non-attaching electron-impact ion-pair formation TiCl4(py) → TiCl3(py)⁺ + Cl⁻ in the gas phase, py: pyridine
functional: r2SCAN-D4//ωB97X-D3(BJ)
remark: not checked against measurements
thermochemical threshold energy at 0 K: 6.39 eV

gas-phase dissociative ionization e⁻ + BMe2(tBu) → BMe(tBu) + CH3⁺ + 2 e⁻
functional: r2SCAN-D4//ωB97X-D3(BJ)
remark: not checked against measurements
thermochemical threshold energy at 0 K: 14.21 eV

gas-phase dissociative ionization e⁻ + ScEt2(OH) → ScEt(OH) + C2H5⁺ + 2 e⁻
functional: B2GP-PLYP-D3(BJ)//ωB97X-D3(BJ)
remark: not checked against measurements
thermochemical threshold energy at 0 K: 10.87 eV

the gas-phase dissociative electron attachment e⁻ + TiCp(OH)2 → TiCp(OH) + OH⁻
functional: CCSD(T)//ωB97X-D3(BJ)
remark: not checked against measurements
thermochemical threshold energy at 0 K: 3.21 eV

process e⁻ + GeCl3(NSi2H6) → GeCl3 + NSi2H6⁻ (dissociative attachment, gas phase)
functional: CCSD(T)//ωB97X-D3(BJ)
remark: not checked against measurements
thermochemical threshold energy at 0 K: 0.99 eV

gas-phase dissociative ionization e⁻ + Co(MeCp)H → Co(MeCp)⁺ + H + 2 e⁻
functional: CCSD(T)//ωB97X-D3(BJ)
remark: not checked against measurements
thermochemical threshold energy at 0 K: 9.63 eV

gas-phase dissociative electron attachment e⁻ + Te(NH2)(NHtBu) → Te(NHtBu) + NH2⁻
functional: PBE0-D3(BJ)//ωB97X-D3(BJ)
remark: not checked against measurements
thermochemical threshold energy at 0 K: 1.64 eV

gas-phase dissociative electron attachment e⁻ + Pt(MeCp)HMe2 → Pt(MeCp)HMe + CH3⁻
functional: r2SCAN-D4//ωB97X-D3(BJ)
remark: not checked against measurements
thermochemical threshold energy at 0 K: 2.28 eV

gas-phase dissociative ionization e⁻ + SiCl2(OSiMe3) → SiCl2 + OSiMe3⁺ (rearranged) + 2 e⁻
functional: CCSD(T)//ωB97X-D3(BJ)
remark: not checked against measurements
thermochemical threshold energy at 0 K: 9.95 eV

gas-phase dissociative electron attachment e⁻ + Se(NEt2)(OH) → Se(NEt2)⁻ + OH
functional: r2SCAN-D4//ωB97X-D3(BJ)
remark: not checked against measurements
thermochemical threshold energy at 0 K: 1.04 eV

gas-phase dissociative electron attachment e⁻ + PtMe2(PMe3) → PtMe(PMe3)⁻ + CH3
functional: r2SCAN-D4//ωB97X-D3(BJ)
remark: not checked against measurements
thermochemical threshold energy at 0 K: 0.64 eV

gas-phase dissociative ionization e⁻ + Cr(CO)4(SMe2) → Cr(CO)4⁺ + Me2S + 2 e⁻
functional: ωB97M-V//ωB97X-D3(BJ)
remark: not checked against measurements; far from the other functionals; a ground state's spin is unsure
thermochemical threshold energy at 0 K: 7.66 eV

the gas-phase dissociative electron attachment e⁻ + MoF5(SH) → MoF5⁻ + SH
functional: CCSD(T)//ωB97X-D3(BJ)
remark: not checked against measurements; some of this molecule's thresholds have a large triples correction
thermochemical threshold energy at 0 K: -2.04 eV

gas-phase dissociative electron attachment e⁻ + LaH(OiPr)2 → La(OiPr)2⁻ + H
functional: B2GP-PLYP-D3(BJ)//ωB97X-D3(BJ)
remark: not checked against measurements
thermochemical threshold energy at 0 K: 2.00 eV

the gas-phase dissociative electron attachment e⁻ + MnCp(CO)2(PF3) → MnCp(CO)2 + PF3⁻
functional: r2SCAN-D4//ωB97X-D3(BJ)
remark: not checked against measurements; the double hybrid and the other functionals disagree; a ground state's spin is unsure
thermochemical threshold energy at 0 K: 2.44 eV

gas-phase dissociative electron attachment e⁻ + GaMe2Ph → GaMePh + CH3⁻
functional: CCSD(T)//ωB97X-D3(BJ)
remark: not checked against measurements
thermochemical threshold energy at 0 K: 3.26 eV